compound, space group, functional, n(0), electronic dielectric constant, refractive index at 589 nm, birefringence in the long-wavelength limit, Δn at 589 nm, direct absorption edge (α = 1 μm⁻¹) [eV]
CrVO2Br2, "Pmm2, no. 25", r2SCAN+U+rVV10 shifted to the HSE06 gap, 2.11, 4.45, 2.20, 0.159, 0.168, 2.93
Fe4O3F5, "Imm2, no. 44", r2SCAN+U shifted to the HSE06 gap, 2.01, 4.06, 2.03, 0.419, 0.483, 1.57